Task: estimate the DFT-HSE06 result for interstitial O atom in the vicinity of the a-La₂O₃/a-SiO₂ interface (distance to interface 1 = 1.8 Å, in a-La₂O₃, CN(La) = 4 at q = +2, CN(La) = 4 at q = -2) (remark: one site in one model; shallow levels aren't counted; includes a wider rearrangement of the stack; the defect moves or rebonds away from this site; its depth differs with its charge).
Answer: equilibrium charge state for E_F = E_VBM of a-La₂O₃ 2 e and thermodynamically stable charge state for E_F at the a-La₂O₃ CBM -2 e